| Compound | Symmetry | Method | Result |
|---|---|---|---|
| C12H12Cl2CuN4O10 | P-1 | r2SCAN+rVV10 | mean Bader basin volume (Cu) 10.4 Å³; mean Bader basin volume (C) 9.6 Å³; mean Bader basin volume (O) 16.8 Å³; mean Bader basin volume (N) 14.2 Å³; mean Bader basin volume (H) 4.9 Å³; mean Bader basin volume (Cl) 5.5 Å³ |
| MgGa2V3O8 | C2/m | r2SCAN+U | mean Bader basin volume (Mg) 4.4 Å³; mean Bader basin volume (Ga) 8.8 Å³; mean Bader basin volume (V) 8.2 Å³; mean Bader basin volume (O) 12.4 Å³ |
| orthorhombic ZrAuAl2 | Cmcm | r2SCAN | mean Bader basin volume (Zr) 16.0 Å³; mean Bader basin volume (Au) 30.7 Å³; mean Bader basin volume (Al) 12.2 Å³ |
| tetragonal Zr2TaNi | P4/mmm | r2SCAN | mean Bader basin volume (Zr) 15.5 Å³; mean Bader basin volume (Ta) 24.4 Å³; mean Bader basin volume (Ni) 18.3 Å³ |
| rhombohedral Ba2LaRuO6 | R-3 | r2SCAN | mean Bader basin volume (Ba) 23.5 Å³; mean Bader basin volume (La) 17.3 Å³; mean Bader basin volume (Ru) 9.7 Å³; mean Bader basin volume (O) 13.8 Å³ |
| tetragonal CrNi12Ge3 | P4/mmm | r2SCAN | mean Bader basin volume (Cr) 9.6 Å³; mean Bader basin volume (Ni) 10.8 Å³; mean Bader basin volume (Ge) 12.3 Å³ |
| Y4PdAg2Al | R-3m | r2SCAN | mean Bader basin volume (Y) 16.9 Å³; mean Bader basin volume (Pd) 31.1 Å³; mean Bader basin volume (Ag) 28.8 Å³; mean Bader basin volume (Al) 29.3 Å³ |
| cubic Y3Os4Ge13 | Pm-3n | r2SCAN | mean Bader basin volume (Y) 15.1 Å³; mean Bader basin volume (Os) 20.7 Å³; mean Bader basin volume (Ge) 18.5 Å³ |
| tetragonal FeCo4 | I4/mmm | r2SCAN | mean Bader basin volume (Fe) 10.8 Å³; mean Bader basin volume (Co) 11.3 Å³ |
| trigonal FeAmTeO6 | P-31c | r2SCAN+U | mean Bader basin volume (Fe) 7.6 Å³; mean Bader basin volume (Am) 18.4 Å³; mean Bader basin volume (Te) 8.4 Å³; mean Bader basin volume (O) 14.0 Å³ |
| monoclinic Ca8Au2Ga | Cm | r2SCAN | mean Bader basin volume (Ca) 20.0 Å³; mean Bader basin volume (Au) 62.4 Å³; mean Bader basin volume (Ga) 66.1 Å³ |
| monoclinic Sr8Pd2In | C2/m | r2SCAN | mean Bader basin volume (Sr) 29.6 Å³; mean Bader basin volume (Pd) 56.2 Å³; mean Bader basin volume (In) 76.8 Å³ |
| SeS | P212121 | r2SCAN+rVV10 | mean Bader basin volume (Se) 27.2 Å³; mean Bader basin volume (S) 25.1 Å³ |
| La2Ni2Al | Immm | r2SCAN | mean Bader basin volume (La) 23.0 Å³; mean Bader basin volume (Ni) 20.3 Å³; mean Bader basin volume (Al) 17.6 Å³ |
| Zr2Ti2GeSi | P4mm | r2SCAN | mean Bader basin volume (Zr) 16.2 Å³; mean Bader basin volume (Ti) 12.8 Å³; mean Bader basin volume (Ge) 25.0 Å³; mean Bader basin volume (Si) 24.8 Å³ |
| Sc8ZnC4 | C2/m | r2SCAN | mean Bader basin volume (Sc) 13.1 Å³; mean Bader basin volume (Zn) 39.0 Å³; mean Bader basin volume (C) 19.6 Å³ |
| Sr2Cr2F10·H2O | Cmce | r2SCAN+U | mean Bader basin volume (Sr) 16.2 Å³; mean Bader basin volume (Cr) 7.6 Å³; mean Bader basin volume (O) 15.6 Å³; mean Bader basin volume (H) 1.4 Å³; mean Bader basin volume (F) 14.0 Å³ |
| monoclinic C14H14N4S4 | C2/c | r2SCAN+rVV10 | mean Bader basin volume (C) 9.9 Å³; mean Bader basin volume (H) 6.1 Å³; mean Bader basin volume (N) 14.8 Å³; mean Bader basin volume (S) 25.6 Å³ |
| orthorhombic Fe3Ni3Rh2 | Pmmm | r2SCAN | mean Bader basin volume (Fe) 10.5 Å³; mean Bader basin volume (Ni) 11.4 Å³; mean Bader basin volume (Rh) 15.7 Å³ |
| monoclinic ordered Rb0.5K0.5HgCl3 | C2/c | r2SCAN+rVV10 | mean Bader basin volume (Rb) 27.4 Å³; mean Bader basin volume (K) 20.5 Å³; mean Bader basin volume (Hg) 24.0 Å³; mean Bader basin volume (Cl) 33.3 Å³ |
| MgZr3Ti2 | P4/mmm | r2SCAN | mean Bader basin volume (Mg) 12.1 Å³; mean Bader basin volume (Zr) 27.1 Å³; mean Bader basin volume (Ti) 17.1 Å³ |
| double perovskite Sr2YBiO6 | - | r2SCAN | mean Bader basin volume (Sr) 16.9 Å³; mean Bader basin volume (Y) 12.1 Å³; mean Bader basin volume (Bi) 12.3 Å³; mean Bader basin volume (O) 15.1 Å³ |
| tetragonal Au5GaSn | P4/mmm | r2SCAN | mean Bader basin volume (Au) 20.8 Å³; mean Bader basin volume (Ga) 11.6 Å³; mean Bader basin volume (Sn) 17.8 Å³ |
| orthorhombic TiAuGaAl | Pmmm | r2SCAN | mean Bader basin volume (Ti) 10.8 Å³; mean Bader basin volume (Au) 24.6 Å³; mean Bader basin volume (Ga) 16.7 Å³; mean Bader basin volume (Al) 10.8 Å³ |